[PET-OMat-S (machine-learned potential)] WCu5 in Amm2 (remark: without LO-TO splitting): top zone-centre optical mode = 241 1/cm
[r2SCAN] Au4Pd4Ge in I4/mmm: electronic DOS in a window of about ±0.2 eV centered on the Fermi energy = 0.369 states/eV per atom, modulus of rigidity (Hill average) = 30.25 GPa, Hill-averaged Young's modulus = 85.05 GPa, elastic modulus C11 = 254.4 GPa, elastic modulus C12 = 104.7 GPa, elastic modulus C13 = 125.7 GPa
[r2SCAN] Mg8TiSi3Se16 in #6: hole effective mass (harmonic mean over directions) = 0.780 mₑ
[HSE06] intermetallic Au3Li7 in #12: average volume per atom = 15.5 Å³/atom
[PBEsol+SOC] cesium dysprosium oxide CsDyO2 in #166 (remark: doubtful: the run may have ended in a false, metastable or unconverged electronic or spin state): electronic DOS in a window of about ±0.2 eV centered on the Fermi energy = 1.341 states/eV per atom, magnitude of the largest atomic orbital magnetic moment = 2.600 μ_B
[BEEF-vdW] iron nickel platinum nitride Fe6NiPtN2 in #123, P4/mmm order with 67% unlike pairs (remark: doubtful: it includes the strain energy of another functional's geometry): total energy with respect to the Fm-3m-ordered phase = -1.083 meV atom⁻¹
[HSE06] HfO2 in Pbca: theoretical band-gap energy = 6.00 eV; vs experimental value: HfO2 (phase not stated): band gap 5.8 eV (approximate value)
[SevenNet-l3i5 (machine-learned potential)] yttrium manganese nickel silicide Y2Mn3NiSi4 in #115 (remark: without LO-TO splitting): top zone-centre optical mode = 363 1/cm